{"formula": "tungsten incorporated at one Al lattice site 2.8 Å beneath the RuAl(100) surface (Al-terminated)", "xc": "rev-vdW-DF2", "remark": "this method missed its lab check on pure metals", "E_f(W_Al) with respect to solid W and Al [eV]": 0.62, "energy of segregation from the corresponding site 5.8 Å deep to this site (negative if favorable) [eV]": 0.30}
{"formula": "Ni substituting for one Al atom in the top layer of Al/Rh-terminated RhAl(110)", "xc": "RPBE on rescaled rev-vdW-DF2 geometries", "remark": "the same calculation in rev-vdW-DF2 missed its lab check on pure metals", "substitution energy E_sub (Ni from FM bulk Ni, Al to bulk Al) [eV]": 2.11, "energy of segregation from the corresponding site 4.3 Å deep to this site (negative if favorable) [eV]": 0.01}
{"formula": "platinum incorporated at one Al lattice site 5.3 Å beneath the Al3Ta(110) surface (Al-terminated)", "xc": "rev-vdW-DF2", "remark": "this method missed its lab check on pure metals", "E_f(Pt_Al) with respect to solid Pt and Al [eV]": -0.77}
{"formula": "Si in place of one Rh atom 4.5 Å below the stepped Rh(211) surface", "xc": "r²SCAN+rVV10 on rescaled rev-vdW-DF2 geometries", "remark": "the same calculation in rev-vdW-DF2 missed its lab check on pure metals; the slab may have a lower magnetic state", "E_f(Si_Rh) with respect to solid Si and Rh [eV]": -1.22}
{"formula": "substitutional Nb atom in the top layer of Ir(111)", "xc": "BEEF-vdW on rescaled rev-vdW-DF2 geometries", "remark": "the same calculation in rev-vdW-DF2 missed its lab check on pure metals", "E_f(Nb_Ir) with respect to solid Nb and Ir [eV]": -1.76, "energy of segregation from the corresponding site 4.4 Å deep to this site (negative if favorable) [eV]": 0.27}
{"formula": "Ru(0001) slab with a single As-for-Ru substitution at 2.1 Å depth", "xc": "r²SCAN+rVV10 on rescaled rev-vdW-DF2 geometries", "remark": "the same calculation in rev-vdW-DF2 missed its lab check on pure metals", "formation energy of substitutional As at the Ru site relative to AsH3(g) − 3/2 H2(g) and Ru(s) [eV]": 0.06, "energy of segregation from the corresponding site 4.2 Å deep to this site (negative if favorable) [eV]": -0.13}
{"formula": "titanium incorporated at one Si lattice site 1.5 Å beneath the CoSi2(111) surface (Si-terminated)", "xc": "BEEF-vdW on rescaled rev-vdW-DF2 geometries", "remark": "the same calculation in rev-vdW-DF2 missed its lab check on pure metals; the thin clean slab is slightly more stable with its upper planes slid", "E_f(Ti_Si) with respect to solid Ti and Si [eV]": -0.19, "energy of segregation from the corresponding site 6.1 Å deep to this site (negative if favorable) [eV]": -0.03}
{"formula": "substitutional As atom in the top layer of Ti(0001)", "xc": "rev-vdW-DF2", "remark": "this method missed its lab check on pure metals; magnetic, but relaxed without spin", "formation energy of substitutional As at the Ti site relative to AsH3(g) − 3/2 H2(g) and Ti(s) [eV]": -3.72, "energy of segregation from the corresponding site 4.5 Å deep to this site (negative if favorable) [eV]": -1.00}